Calculated properties

Q: What does r²SCAN give for V_O–S complex near the a-HfO2/a-InGaZnO4 interface (5.7 Å from interface 1 on the amorphous HfO2 side) (remark: one site in one model; one charge is only metastable; the passivant doesn't stay bonded at the defect; includes a wider rearrangement of the stack; an unsure charge correction; the same calculation in HSE06 missed its lab check)?
A: The thermodynamic transition level ε(+6/0) relative to the valence band maximum of amorphous InGaZnO4 is 2.06 eV.

Q: What does HISS give for C on O's site with added H near the interface of amorphous Al2O3 on amorphous InGaZnO4 (6.3 Å into the amorphous InGaZnO4 from interface 2) (remark: one site in one model; one charge is only metastable; the passivant doesn't stay bonded at the defect; includes a wider rearrangement of the stack; an unsure charge correction; the same calculation in HSE06 missed its lab check)?
A: The thermodynamic transition level ε(+5/+4) relative to the valence band maximum of amorphous InGaZnO4 is 6.55 eV.

Task: estimate the HISS result for a missing silicon atom with added H near the interface of amorphous SiO2 on amorphous InGaZnO4 (1.8 Å from interface 1 on the amorphous SiO2 side) (remark: one site in one model; a metastable level in HSE06; includes a wider rearrangement of the stack; a broken-symmetry spin state; the same calculation in HSE06 missed its lab check).
Answer: thermodynamic transition level ε(+2/+1) relative to the valence band maximum of amorphous InGaZnO4 0.30 eV